First-principles data

Formula & System & Method & Remark & EB(Mo 3d5/2) (EF = 0, calibrated to one experimental line) [eV] & Molybdenum 3d5/2 core-electron binding energy shift (ΔCEBE) from the same level in the substrate [eV] \\
\hline
clean Mo(110) surface & surface Mo atom (bonded to 10 Mo, and to Mo and Cl of the adsorbate; level with the adsorbate-free surface's top heavy atom; one of 3 alike) beside the adsorbed product of the step MoCl5 → MoCl4* + Cl*, coverage 0.89 per nm² & PBEsol ΔSCF on r2SCAN+rVV10 geometries & its lab check passed, but had no case like this; the product may have lower forms & 227.71 & -0.19 \\